Simulation summary

## Hf2Fe3Al (P63/mmc), Mo(Hf), 1 in every 12 substituted
PBEsol+SOC results
D(E) averaged from about 0.4 eV below to about 0.4 eV above E_F: 0.722 states/eV per atom
total magnetic moment per cell: 21.28 μ_B
highest spin moment of any atom: 1.454 μ_B
largest magnitude of the atomic orbital moment μ_L: 0.047 μ_B

## CoPt (P4/nmm), (110)-oriented surface, film thickness 7.6 Å
DFT-r2SCAN results
average nearest-neighbour interatomic distance: 2.464 Å
separation of the film's two opposite outermost atomic planes: 5.782 Å
separation of the closest pair of atoms: 2.381 Å

## BeP2 (C2/c), Te(P) (site 1 of 5), 1 in every 16 substituted
AM05 results
computed largest spacing between adjacent energy levels near the Fermi level: 0.606 eV
computed energy separation between the highest filled and lowest empty states: 0.000 eV

## NaMg2InSe4 (I-42m), (100)-oriented surface, film thickness 15.6 Å
HISS results
remark: doubtful: it includes the strain energy of another functional's geometry
E_surf: 0.62 J/m²

## ordered W0.5Mo0.5S0.75Te1.25 (P3m1)
BEEF-vdW results
ΔH_f: -0.33 eV per atom

## Ca4Mg (P-421c)
DFT-PBEsol results
D(E) averaged from about 0.2 eV below to about 0.2 eV above E_F: 1.254 states/eV per atom

## HfMo2N3 (P6322), (10-10)-oriented surface, film thickness 13.0 Å
DFT-r2SCAN results
average nearest-neighbour interatomic distance: 2.137 Å
separation of the film's two opposite outermost atomic planes: 11.70 Å
separation of the closest pair of atoms: 2.036 Å

## Cu4PbGeS4Se2 (Cm)
DFT-PBEsol results
D(E) averaged from about 0.4 eV below to about 0.4 eV above E_F: 0.337 states/eV per atom
enthalpy of mixing ΔH_mix from the Imm2 end members Cu2GeS2Se and Cu2PbS2Se: 12.35 meV atom⁻¹

## Ba2Ti6O13 (C2/m)
DFT-HSE06 results
D(E) averaged from about 0.4 eV below to about 0.4 eV above E_F: 0.086 states/eV per atom

## TiSi3O8 (C2), neutral Si(i), 24-atom cell, μ_i = μ_i(pure element)
DFT-HSE06 results
remark: doubtful: it includes the strain energy of another functional's geometry
ΔE_f: 3.56 eV

## Pb7STe6 (C2/m), neutral Va(Pb) (site 3 of 4), 42-atom cell, μ_i = μ_i(pure element)
PET-OMat-S (machine-learned potential) results
ΔE_f: 1.23 eV

## Mo3VS6Se2 (Imm2)
rev-vdW-DF2 results
remark: doubtful
D(E) averaged from about 0.4 eV below to about 0.4 eV above E_F: 0.315 states/eV per atom

## Co3Zn (P-6m2), (11-20)-oriented surface, film thickness 6.3 Å
HSE12s results
remark: doubtful: it includes the strain energy of another functional's geometry
E_surf: 0.97 J/m²

## Rb2PdSSe (Cmc21), (100) surface, 3.7 Å film
DFT-HSE06 results
conduction band minimum below the vacuum level: 1.79 eV

## SrInClBr2 (P21/m), neutral In(Br) (4-fold site), 30-atom cell, μ_i = μ_i(pure element)
DFT-HSE06 results
remark: doubtful: the cell, or its vacuum, may be too small for this result
ΔE_f: 3.56 eV

## OsSbS (P21/c)
DFT-PBEsol results
V/N: 18.4 A^3/atom

## CaSb2F12 (C2)
r2SCAN+D3(BJ) results
V/N: 14.4 A^3/atom

## La5Si2Sb (Fmmm), neutral La vacancy (site 1 of 3), 32-atom cell, from the pure elements
MACE-MPA-0 (machine-learned potential) results
ΔE_f: 0.74 eV

## CsRbK2OI2 (I4mm)
DD-PBE0 results
computed largest spacing between adjacent energy levels near the Fermi level: 3.999 eV
computed energy separation between the highest filled and lowest empty states: 3.999 eV

## TeOF2 (Pca21), N(O), 25% N-doped
rVV10 results
length of lattice vector a: 5.825 Å
lattice constant b: 7.784 Å
lattice parameter c: 5.615 Å
average nearest-neighbor distance at the doped site: 2.032 Å
change in average atomic volume: -2.156 %

## Hf5C4N (Immm), (010)-oriented surface, film thickness 4.6 Å
optB88-vdW results
WF: 3.14 eV

## MoMn2Ga (P4/mmm), W substituting for Mo, 25% W
DFT-PBEsol results
remark: doubtful
total magnetic moment per cell: 2.272 μ_B

## Ba4As (R-3m), Rb substituting for Ba (12-fold site), 1 in 28
DFT-r2SCAN results
length of lattice vector a: 9.293 Å
lattice parameter c: 11.38 Å
mean distance between the dopant and its 12 nearest neighbours: 4.684 Å
change in average atomic volume: 0.313 %

## CsScCdCl6 (P312)
DFT-r2SCAN results
V/N: 33.7 A^3/atom

## Ge3Si3C8 (R3m), As substituting for Ge (site 2 of 3), 16.7% As
DFT-r2SCAN results
length of lattice vector a: 3.088 Å
lattice parameter c: 53.23 Å
mean distance between the dopant and its 4 nearest neighbours: 1.971 Å
change in average atomic volume: 0.197 %

## IrRh2CoO8 (Cmmm), neutral Va(Rh), calculated in a cell of 24 atoms
DFT-PBEsol results
remark: doubtful
total magnetic moment per cell: 2.558 μ_B

## ordered Hg0.5Zn0.5S0.5Te0.5 (P-4m2)
DFT-PBEsol results
bulk modulus K: 55 GPa

## Sc3Pd2Al3Si (P31m)
DFT-PBEsol results
D(E) averaged from about 0.4 eV below to about 0.4 eV above E_F: 0.488 states/eV per atom

## Fe2Co2Al7 (C2/m), (010) surface, 7.4 Å film
DFT-PBEsol results
average nearest-neighbour interatomic distance: 2.354 Å
separation of the film's two opposite outermost atomic planes: 6.379 Å
separation of the closest pair of atoms: 2.290 Å

## Ge15C (P1)
DFT (LDA) results
D(E) averaged from about 0.4 eV below to about 0.4 eV above E_F: 0.082 states/eV per atom

## Ca3Ga2O6 (I4/mmm), (101)-oriented surface, film thickness 7.4 Å
DFT-PBEsol results
E_surf: 0.79 J/m²

## CoO (P63mc), (10-10)-oriented surface, film thickness 4.7 Å
DFT-r2SCAN results
remark: not the ground state
highest spin moment of any atom: 2.433 μ_B